Cs3Cr2Br9 (P63/mmc), (0001) surface, ending in Cs over 3 Br by r²SCAN+U+rVV10 -> direction-averaged surface stress (tensile positive) 0.1 N/m
ordered Hg0.25Zn0.75Te (Pmn21, no. 31), (010) facet, top layer HgZnTe, then Te by r²SCAN+rVV10 -> direction-averaged surface stress (tensile positive) 0.2 N/m
Ba3(AsO4)2 (R-3m), (0001) surface, ending in Ba over 3 O by r2SCAN -> direction-averaged surface stress (tensile positive) 0.4 N/m
Rh2IrGa3 (P4/mmm), (001) surface, ending in half a plane of Ga over Rh, Ga and Ir by r2SCAN -> direction-averaged surface stress (tensile positive) 2.4 N/m
MnSnVF6 (P-31c, no. 163), (10-10) facet, top layer half a layer of Sn2F4, then MnV by r²SCAN+U -> direction-averaged surface stress (tensile positive) 0.2 N/m
LiBeP (P4/nmm, no. 129), (001) facet, top layer Li, then P by r2SCAN -> direction-averaged surface stress (tensile positive) 0.6 N/m
Gd3Ir (Pnma, no. 62), (001) facet, top layer Ir, then Gd by r2SCAN -> direction-averaged surface stress (tensile positive) -0.5 N/m
BiGe4Te5 (Immm), (013) surface, ending in half a plane of Te over Ge by r²SCAN+rVV10 -> direction-averaged surface stress (tensile positive) 0.1 N/m